Simulation summary

* Ni3Si (space group Pm-3m), interstitial P, under 1 bar each of PH3 and H2, if no compound forms: r2SCAN meta-GGA (remark: not checked against measurements; the small cell strains the interstitial, raising its energy) log₁₀ solubility of P (P/host atomic ratio) at 100 °C -38.1, log₁₀ solubility of P (P/host atomic ratio) at 400 °C -20.6, log₁₀ solubility of P (P/host atomic ratio) at 800 °C -12.3
* W (space group Pm-3n), interstitial P, under 1 bar of P2, if no compound forms: r2SCAN meta-GGA (remark: not checked against measurements) log₁₀ solubility of P (P/host atomic ratio) at 100 °C -46.4, log₁₀ solubility of P (P/host atomic ratio) at 400 °C -28.0, log₁₀ solubility of P (P/host atomic ratio) at 800 °C -19.4